Formula, Case, Method, Remark, "Binding energy of the Ru 3d5/2 photoemission line (zero at the Fermi level, calibrated using one measured line) [eV]", Ruthenium 3d5/2 core-electron binding energy shift (ΔCEBE) from the same level in the substrate [eV]
"(2×2)-O/Ru(0001) (0.25 ML, hcp hollow)", "surface Ru atom (bonded to 9 Ru, and to N of the adsorbate; 1.1 Å below the adsorbate-free surface's top heavy atom) beside intact adsorbed pyridine, areal coverage of 0.99 per square nanometer", PBEsol ΔSCF on r²SCAN+rVV10 geometries, "its lab check passed, but had no case like this", 279.74, -0.26